Simulation summary

According to r2SCAN meta-GGA, Ta2NbMo5 (space group C2/m, No. 12) has a mean distance between the tantalum site and the 14 closest atoms of 2.956 Å.